Simulation summary

r²SCAN run on YHf2Ni9 (space group R-3m, No. 166) finished: formation energy per atom = -0.41 eV per atom